Simulation summary

Formula, System, Functional, Remark, Result
"a-InGaZnO4 (low density, 5.53 g/cc)", "O atom (bonded to 1 In, 1 Ga and 1 Zn at 1.82 to 2.12 Å), sample 1, generated by quenching, no defect introduced", r2SCAN meta-GGA, such values missed their lab check; a learned potential made the glass, oxygen-17 quadrupolar coupling C_Q 4.88 MHz; η (EFG) 0.37
"a single Ir adatom at an A step (with a square microfacet), with Ag in every second site of its edge, of Ir(111)", -, transition-state theory on RPBE with r2SCAN+rVV10's prefactor, "the same calculation in r2SCAN+rVV10 missed its lab check on barriers; the adatom is metastable, as it's lower once it enters or rearranges the surface; the added element's arrangement is assumed; the prefactor is assumed, and may be tenfold off", per-path rate constant for interlayer exchange down the step at 25 °C 220000 s⁻¹; per-path rate constant for interlayer exchange down the step at 100 °C 6.1e+06 s⁻¹; per-path rate constant for interlayer exchange down the step at 250 °C 2.7e+08 s⁻¹; per-path rate constant for interlayer exchange down the step at 400 °C 2.1e+09 s⁻¹